Simulation summary

Mg4SSeTe2 (space group P1, #1) was studied in r2SCAN+D4 (remark: doubtful: it includes the strain energy of another functional's geometry), where its relative energy vs. the Pm ordering with 46% heteroatomic pairs equals -9.992 meV atom⁻¹. Within PET-OMat-S (machine-learned potential), Cs2F6NiTl (space group Fm-3m, #225) (at 5 GPa) is found to have a mean atomic volume of 16.9 Å³ per atom. Within GW (G0W0 from PBE), GeSc2Se2Te2 (space group Imm2, #44) (remark: doubtful: the step to a band edge, which was taken from another method's bands, may not hold here) is found to have a calculated direct band gap of 1.129 eV. Within PBE, Na3SbS4 (space group I-43m) (at 1 GPa) (remark: doubtful) is found to have an electron effective mass m* of 0.80 m_0. AsSbSr3 (space group Pm-3m, #221) (at 0.5 GPa) was studied in PBEsol, where its a-axis lattice constant equals 5.727 Å, its density equals 4.062 g/cm³, its mean distance to the closest neighbouring atom equals 3.101 Å, its minimum first-shell distance around Sb equals 4.050 Å, its d_max from Sb to its first coordination shell equals 4.050 Å and its (V − V0)/V0 equals -1.508 %. AlGaIn2N4 (space group P2_1, #4) (strained +3% in shear between [100] and [010]) was studied in PBEsol (remark: without LO-TO splitting), where its ω_max(Γ) equals 696 cm^-1. GeO6SnZn2 (space group R3, #146) was studied in SevenNet-0 (machine-learned potential), where its mean atomic volume equals 10.8 Å³ per atom. Within PBE, LiPSe2 (space group C2/m, #12) is found to have a heat of formation of -0.50 eV atom⁻¹.